Crystal & Case & Method & Remark & Result \\
\hline
isolated Co⁰–Sn⁰ atom pair & lowest electronic state found, relative to the separate atoms & scalar-relativistic r2SCAN & not checked against measurements & pair interaction energy at an interatomic distance of 0.7 Å 627.6 eV; pair interaction energy at an interatomic distance of 0.8 Å 383.3 eV; pair interaction energy at an interatomic distance of 0.9 Å 243.1 eV \\
the reaction BHOH* → BH* + OH* on Mo(111) & - & rev-vdW-DF2 & not checked against measurements & ΔEr (each adsorbed species calculated separately) -0.09 eV \\
bare W(110) & reaction Ta(NtBu)(NMe2)3 → C10H26N4Ta* + H* (by C-H scission; Ta(NtBu)(NMe2)3 = (tert-butylimido)tris(dimethylamido)tantalum) at a full inhibitor layer of butanethiol (bound by BuSH → C4H9* + S* + ½ H2; 2.7 per nm²), less one molecule per cell,, 1.48 nm² cell & r2SCAN+rVV10 & an unconfirmed saddle; the inhibitors move aside, over an unknown barrier & partial charge of the reacting W atom at the transition state from Bader analysis 0.27 e; partial charge of the reacting C atom at the transition state from Bader analysis 0.12 e; partial charge of the reacting H atom at the transition state from Bader analysis -0.07 e \\
RuF* → Ru* + F* on Al-terminated RuAl(100) & - & r2SCAN+rVV10//rev-vdW-DF2 & this method puts whole depositions too far uphill & ΔEr (each adsorbed species calculated separately) -0.74 eV \\
non-crystalline SiO2 with 4.1 surface OH groups per square nanometer & bis(ethylcyclopentadienyl)ruthenium adsorbed on a full inhibitor layer of CF3COOH (bound by CF3COOH + OH* → C2O2F3* + H2O; 3.4 per nm²), less one molecule per cell,, 1.45 nm² cell & optB88-vdW//r2SCAN+rVV10 & not checked against measurements; one patch of a glass that a learned potential made; the slab has a lower form & adsorption energy of the intact molecule, negative when bound -1.14 eV \\
bare silicon (001) surface with a 2×1 reconstruction & band of the Si-Si stretch of SiH2 bonded to Si (one mode per cell) at the reacting site after the step Si2H6(g) → Si2H5* + H* (at the two atoms of one dimer (bare Si and bare Ge)), 2.4 nm² cell & r2SCAN+rVV10 & the product may have lower forms & ⟨d⟩ of the stretching bonds 2.346 Å; longitudinal interatomic force constant (Cartesian IFC) of the bond 9.3 eV/Å² \\
gaseous Cu4(C3H9O3P)4(O2CCF3)4 in the saturated vapor over solid Cu4(C3H9O3P)4(O2CCF3)4 (C3H9O3P has SMILES COP(OC)OC) & molecular crystal, space group P-1, 2 formula units per primitive cell, an ordered model of a disordered crystal & rev-vdW-DF2 & this method missed its lab check on differences between like compounds; melting and decomposition are ignored; this method overstates metal-organics' vapor pressures, on average over tenfold; a very soft mode may overstate the entropy and pressure; this functional's sublimation energies depend on the pseudopotentials & mole fraction x at the 1 Torr vapor-pressure temperature 0.00010 \\
amorphous InGaZnO_x (In/Ga/Zn molar ratio 1/1/4) & Zn atom (bonded to 4 O; 3.58 Å from the defect) at an O vacancy (charge 0; the missing O was bonded to 1 In, 1 Ga and 1 Zn; nearest metals Ga at 1.4 Å, In at 1.8 Å, Zn at 2.5 Å, In at 3.5 Å and In at 3.5 Å) & DFT (r2SCAN) & such values missed their lab check; a learned potential made the glass & ⁶⁷Zn C_Q 24.8 MHz; ηQ 0.55 \\